DFT results

Calculations on a bilayer of GaSe-type GaInS2 (S-In-Ga-S from the bottom) on ZrS2 in AbC CaaC stacking (stacking notation starts at the bottom, capitals mark anions, common in-plane lattice imposed on the layers) with optB86b-vdW (remark: not checked against measurements) yield an energy relative to AbC AbbA stacking of 72.98 meV per unit cell, a van der Waals gap (distance between facing atomic planes) of 3.525 Å and a dipole potential step (upper vacuum relative to lower vacuum) of 464.5 mV.

Calculations on the ligand transfer F* + Ga(NMe2)3 → NMe2* + GaF(NMe2)2, which hands NMe2 to a top In atom (originally bonded to 3 O and 3 F) on fluorine-terminated bixbyite-type In₂O₃(111) with a F surface density of 3.4 nm⁻² (in-plane supercell area: 1.78 nm2) with r2SCAN+rVV10 (remark: this method missed its lab check on barriers; a higher saddle may lie on the way) yield an energy of the TS referenced to the separated reactants of -0.88 eV.

With HSE06 hybrid DFT, we obtain for the magnesium-magnesium pair (MgSi–MgSi) in 4H-carborundum (kk configuration on Si sites, total magnetic moment 2 μ_B for q = -2 and 1 μ_B for q = -3) (remark: the spin is unsure; the pair isn't bound at some charges) a trap level Et − Ev (-2/-3) of 1.43 eV and a trap depth Ec − Et (-2/-3) of 1.71 eV.

Calculations on Rh interstitial in a-Ga₂O₃ (q = +3, EF = Eg/2 above the VBM, average of the lowest-energy sites of all cells) with HSE06 on r2SCAN geometries (remark: not checked against measurements; a learned potential made the glass) yield an E_sol (ref. free Rh atom) of -4.50 eV.